Simulation summary

When a (101̄0) slab of Ca-Pd compound CaPd₅ (P6/mmm) (terminated by Pd over 2 Pd and, on the other side, terminated by CaPd over Pd) is calculated with r2SCAN meta-GGA, the average surface energy is 1.38 J m-2 and the average isotropic surface stress (positive = tensile) is 0.5 N/m.
We ran r2SCAN meta-GGA on a (001) slab of Tb₂MgGe₂ (terbium magnesium germanide) (P4/mbm) (terminated by 2 Tb over MgGe₂ and, on the other side, terminated by MgGe₂ over 2 Tb) and found that its average surface energy is 1.75 J m-2 and its average isotropic surface stress (positive = tensile) is 0.3 N/m.
When the (0001) surface of ScCrC2 (P63/mmc) (ending in C over Cr and, on the other side, ending in Sc over C) is calculated with r2SCAN meta-GGA, the average surface energy is 2.86 J m-2 and the average isotropic surface stress (positive = tensile) is 2.1 N/m.
We ran r2SCAN meta-GGA on a (101̄1) slab of PbTaS₂ (lead tantalum sulfide) (P6₃/mmc) (terminated by Pb over S and, on the other side, terminated by S over S and Ta) and found that its average surface energy is 1.07 J m-2 and its average isotropic surface stress (positive = tensile) is 0.2 N/m.
When a (0001) slab of Mn-Co compound MnCo₃ (P6̄m2) (terminated by Co over Mn and, on the other side, terminated by Co over Co and Mn) is calculated with r2SCAN meta-GGA, the average surface energy is 2.10 J m-2 and the average isotropic surface stress (positive = tensile) is 2.1 N/m.
When a (101) slab of Dy-Mn compound DyMn₁₂ (I4̄m2) (terminated by a half-occupied layer of Mn over DyMn₂ and, on the other side, terminated by a half-occupied layer of Mn over Mn and 2 Mn) is calculated with r2SCAN meta-GGA, the average surface energy is 1.72 J m-2 and the average isotropic surface stress (positive = tensile) is 0.6 N/m.
We ran r2SCAN+rVV10 on the (001) surface of MgHg4S5 (I-4m2) (ending in half a plane of Hg over S, Hg, S, Hg, S and Mg and, on the other side, ending in half a plane of Hg over S, Hg, S and Mg) and found that its average surface energy is 0.31 J m-2 and its average isotropic surface stress (positive = tensile) is 0.2 N/m.
We ran r2SCAN meta-GGA on the (101̄1) CaCu5-type LaCu₅ surface (terminated by a half-occupied layer of Cu over Cu and Cu and, on the other side, terminated by a half-occupied layer of Cu over LaCu₂) and found that its average surface energy is 1.37 J m-2 and its average isotropic surface stress (positive = tensile) is 1.4 N/m.